First-principles data

SiIOH* → OH* + SiI* on the Si-terminated (10-11) surface of hexagonal MoSi2 was studied in rev-vdW-DF2 (remark: not checked against measurements), where its energy of reaction with all species adsorbed separately equals -0.26 eV.
The reaction O-H* + HfCp2Cl2 → O-Hf(C5H5)Cl2* + CpH (HfCp2Cl2 = dichlorobis(cyclopentadienyl)hafnium) on amorphous SiO2 with 4.1 OH/nm² (lateral cell area: 1.45 nm²) was studied in HSE06-D3(BJ)//r2SCAN+rVV10 (remark: not checked against measurements; includes a surface proton's move; one patch of a glass that a learned potential made; the slab has a lower form), where its reaction energy from the separated reactants to the adsorbed products equals -1.17 eV, its reaction energy between isolated reactants and isolated products equals -0.78 eV and its energy required to desorb the gaseous product equals 0.39 eV.
the reaction C2H5* → CH3CH* + H* on Mo(111) was studied in r2SCAN+rVV10//rev-vdW-DF2 (remark: not checked against measurements), where its energy of reaction with all species adsorbed separately equals 0.02 eV.
Within optB88-vdW//rev-vdW-DF2, the reaction Ru(acac)(CO)* → Ru(CO)* + acac* on Ru(10-11) (acac: acetylacetonate) (remark: this method puts whole depositions too far uphill) is found to have an energy of reaction with all species adsorbed separately of -0.08 eV.